compound & symmetry & case & method & remark & result \\
\hline
dipolar dissociation (DD) of an isolated InCl2(NiPr2) molecule by electron impact to give InCl2⁻ and isomerized NiPr2⁺ & - & - & PBE0-D3(BJ)//ωB97X-D3(BJ) & not checked against measurements & thermodynamic energy threshold E_thr at 0 K 3.71 eV \\
α-cristobalite SiO2(101) bearing 4.9 Si–H bonds per nm² & - & one impact of a neutral 25 eV Ar atom, incident at 90° to the surface plane, undeflected path 0.66 Å from H and 1.16 Å from Si, respectively 0.8 Å above and 0.5 Å below the highest host atom, depth positive below that atom, target temperature 0 K & r²SCAN molecular dynamics & one trajectory, not a mean & nearest-neighbor distance of the projectile at t = 41.8 fs 1.86 Å; nearest-neighbor distance of the projectile at t = 42.9 fs 1.87 Å; nearest-neighbor distance of the projectile at t = 94.3 fs 2.38 Å; nearest-neighbor distance of the projectile at t = 115.3 fs 2.48 Å; nearest-neighbor distance of the projectile at t = 136.3 fs 3.00 Å; nearest-neighbor distance of the projectile at t = 178.3 fs 3.30 Å \\
lone Na adatom on pristine Ge(100) (asymmetric dimers, p(2×2) periodicity) & - & - & transition-state theory on r²SCAN+rVV10 & this method missed its lab check on barriers; it lies within the top layers, so is no ordinary adatom; may depend on the cell and k-mesh; only a scale, as the barrier is under 3 kT & Γ_hop per path in the easiest direction at 25 °C 3.4e+11 s⁻¹; Γ_hop per path in the easiest direction at 100 °C 4.8e+11 s⁻¹; Γ_hop per path in the easiest direction at 250 °C 7.1e+11 s⁻¹; Γ_hop per path in the easiest direction at 400 °C 8.8e+11 s⁻¹ \\
PtAl & P213 & free-standing 0.73 nm thick (100) film, 6 atomic layers, both faces Al/Pt-terminated and cut 0.92 Å above the next Al/Pt layer, with 4.2 Cl atoms/nm² adsorbed in an ordered layer on the top face & r2SCAN & not checked against measurements & adsorption energy per Cl atom relative to ½ Cl2 (negative = bound, no ZPE) -2.18 eV \\
ligand-exchange pathway from RhCl(CO)2 + In(CH3)3 to Rh(CH3)(CO)2 + In(CH3)2Cl in the gas phase & - & - & ωB97M-V//ωB97X-D3(BJ) & not checked against measurements & enthalpy change from reactants to products at 298 K -23.1 kJ/mol; Gibbs free energy of the products relative to the reactants at 100 °C and 1 bar -22.2 kJ/mol; Gibbs free energy of the products relative to the reactants at 200 °C and 1 bar -22.1 kJ/mol; Gibbs free energy of the products relative to the reactants at 300 °C and 1 bar -21.9 kJ/mol; Gibbs free energy of the products relative to the reactants at 400 °C and 1 bar -21.8 kJ/mol \\
wurtzite aluminium nitride & - & Ru_Al, charge +2, spin 1/2, about Cs symmetry, nucleus: Al with 4 N at 1.86 to 1.96 Å, 3.18 Å from the atom with the most spin, mean of 2 alike & HSE06 & the isotropic part lacks core polarization & smallest-magnitude principal component of A(²⁷Al) 12.1 MHz; intermediate-magnitude principal value of the ²⁷Al hyperfine tensor 12.5 MHz; principal ²⁷Al hyperfine coupling of largest magnitude 19.0 MHz \\
Ti-doped polar orthorhombic ZrO2 (Pca2₁) with Ti on 12.5% of cation sites & - & on a (001) polar-phase template at -2% epitaxial strain, in its own energetically favored orientation, one Zr28Ti4O64 quasirandom configuration & LDA & not checked against measurements & shortest axis of the pseudocubic unit cell 4.872 Å; intermediate pseudocubic lattice parameter 5.082 Å; largest pseudocubic lattice parameter 5.205 Å \\
reaction Co(iPr-amd)2* → Co(iPr-amd)* + iPr-amd* on Si-terminated CoSi2(111) & - & iPr-amd: N,N'-diisopropylacetamidinate & harmonic transition-state theory on rev-vdW-DF2 & this method missed its lab check on barriers & log10 of the rate constant of the forward reaction in s⁻¹ at 200 °C 8.1; log10 of the rate constant of the forward reaction in s⁻¹ at 300 °C 8.8; log10 of the rate constant of the forward reaction in s⁻¹ at 400 °C 9.4; log10(k_rev/s⁻¹) at 300 °C, per site at unit coverages -14.9 \\
clean NiAl(110) surface & - & ordered monolayer of the phosphonic acid C7H9O3P (R-PO(OH)2 → RPO3H* + ½ H2, R = benzyl), packing density 3.46 molecules/nm², 2 per supercell & rev-vdW-DF2 & this kind of calculation missed its lab check; such tilts were far too large & mean polar angle of the tail axes w.r.t. the surface normal 53 degrees \\
bulk AlSb (F-43m) in which 1.56% of the aluminum sites are occupied by zinc (impurity density 2.7×10²⁰ cm⁻³) & - & periodically repeated neutral impurity, at the pure host's r2SCAN+rVV10 lattice constants, SOC not included & r2SCAN & not checked against measurements & scattering potential of the dopant for valence band holes (product of cell volume and r.m.s. matrix element, wave vector change 0.44 Å⁻¹, 0.16 eV from the band edge) 55 eV Å³ \\
In-Ga-Zn oxide (amorphous, 2:1:2 metal atomic ratio) & - & H atom (neighbours Zn at 1.65 Å (which has 3 O), Ga at 2.03 Å (4 O), Zn at 2.05 Å (4 O); nearest O at 2.44 and 2.71 Å) at interstitial H (charge -1; as H on metal; nearest metals Zn at 1.7 Å, Ga at 2.0 Å, Zn at 2.0 Å, Ga at 3.1 Å and Zn at 3.2 Å) & HSE06 on r²SCAN geometries & such values missed their lab check, which had only other elements; a learned potential made the glass; usually not the lowest form at this charge & ²H C_Q 0.055 MHz; EFG asymmetry parameter η 0.33 \\
10-cation-layer α-Ga2O3(11-20) slab (corundum, R-3c) in vacuum & - & hkl relative to a 5.0 Å × 5.0 Å × 13.4 Å cell, unpassivated & one-shot HSE06 on r²SCAN+rVV10 orbitals and geometries & not checked against measurements; the k-mesh can miss a band edge & ionisation potential averaged over the two faces 8.28 eV; electron affinity χ (two-surface average) 4.65 eV; calculated band gap (counting any surface states) 3.6 eV \\
MoO2I on Mo(111) & - & - & detailed balance with unit sticking on optB88-vdW//rev-vdW-DF2 & the same calculation in rev-vdW-DF2 missed its lab check on binding energies; a pose with a barely broken bond is lower; some starts fell apart, so it may be short-lived & log10(k_des/s⁻¹) at 200 °C -54.4; log10(k_des/s⁻¹) at 300 °C -41.6; log10(k_des/s⁻¹) at 400 °C -32.6 \\
platinum interstitial in hydrogenated SiCN glass, 39 at.% hydrogen & - & in charge state +2, E_F = (E_VBM + E_CBM)/2, averaged over the most favourable site per cell & r2SCAN & not checked against measurements; the glass is a bond-switching model; the glass settled further in some cells & E_sol vs. bulk Pt 3.81 eV; solution energy relative to a free Pt atom -1.86 eV \\
N2O adsorbed on hydroxylated rutile SnO2(110), with 4.7 terminal OH and 4.7 bridging OH per nm² & - & coverage 0.78 per nm², intact & rev-vdW-DF2//r²SCAN+rVV10 & not checked against measurements; depends on the slab's thickness & adsorption energy (negative if bound) -0.22 eV \\
atomic H adsorbed on Al/Sc-terminated Al3Sc(111) precovered with 2.5 (MeCp) per nm² & - & lateral cell area: 2.03 nm² & rev-vdW-DF2 & this method missed its lab check on clean surfaces; the surface itself rearranges; may include a further rebuilding of the surface; the clean surface's cell may differ in width & weakening of adsorption relative to the clean surface (positive if weaker) 0.09 eV \\
In-Ga-Zn oxide (amorphous, 1:1:4 metal atomic ratio) & - & Zn atom (bonded to 4 O; 3.76 Å from the defect) at an O vacancy (charge 0; the missing O was bonded to 2 In and 2 Zn; nearest metals In at 1.5 Å, Zn at 1.8 Å, Zn at 2.2 Å, Ga at 3.0 Å and In at 3.1 Å) & r2SCAN & such values missed their lab check; a learned potential made the glass & ⁶⁷Zn quadrupole coupling constant (C_Q) 19.5 MHz; EFG asymmetry parameter η 0.03 \\
ion-pair channel of gas-phase BF3(py) under electron impact, e⁻ + BF3(py) → BF3⁻ + C5H5N•⁺ + e⁻ & - & py: pyridine & CCSD(T)//ωB97X-D3(BJ) & not checked against measurements & thermodynamic energy threshold E_thr at 0 K 10.83 eV \\
bare iridium (111) substrate & - & band of the C-O stretch of CO bonded to Co and Ir (one mode per cell) at the reacting site after the step CoCp(CO)2 → Co(C5H5)(CO)* + CO*, A_cell = 1.0 nm² & PBEsol & such values missed their lab check in r2SCAN+rVV10; the product may have lower forms & harmonic frequency ω 1810 1/cm \\
the gas-phase silylation GeH4 + Si2Cl6 → GeH3SiCl3 + SiHCl3 & - & - & ωB97X-D3(BJ) & - & distance between the Ge and H atoms of the reacting bond in the first reactant 1.53 Å; Mayer bond order of the reacting Ge-H bond in the first reactant 0.96; Ge Hirshfeld charge (first reactant) 0.24 e; d(Si–Si) of the reacting bond in the second reactant 2.31 Å; second-reactant Si–Si Mayer bond order for the bond that reacts 0.90; Hirshfeld charge q(Si) at the reaction centre of the second reactant 0.24 e \\
Os2Al3 & I4/mmm, tetragonal & free-standing 0.63 nm diameter [110] nanowire, wire stoichiometry Al6Os4, 10 atoms in the 1D unit cell & PBEsol on rescaled r²SCAN geometries & functionals differ widely on its moments & maximum magnetic moment per atomic site 0.00 μ_B \\
gaseous Ni(OH)(iPr-amd) & - & name: (N,N'-diisopropylacetamidinato)(hydroxo)nickel & PBE0-D3(BJ)//ωB97X-D3(BJ) & the singlet is spin-contaminated, so the true gap may differ much & triplet-to-singlet electronic energy change 0.37 eV \\
gas-phase reaction of Rh(hfac)(CO) with CH3OH to give RhH(CH3O)(hfac)(CO) & - & hfac: hexafluoroacetylacetonate & PBE0-D3(BJ)//ωB97X-D3(BJ) & the same calculation in ωB97M-V missed its lab check on activation energies & activation enthalpy at 298 K relative to the separated reactants on the singlet surface 6.7 kJ/mol \\
Ru & P63/mmc & C-N pair (interstitial C and interstitial N), 96-site supercell, 3.53 Å apart, sharing 1 host neighbour, C beside 6 Ru, N beside 6 Ru & r2SCAN & - & V_rel(pair) − ΣV_rel(isolated defects) 0.2 Å^3; largest shift in position of any host atom 0.15 Å; q_Bader(C) -0.84 e; shortest C-Ru interatomic distance 1.97 Å; q_Bader(N) -1.09 e; shortest N-Ru interatomic distance 1.99 Å \\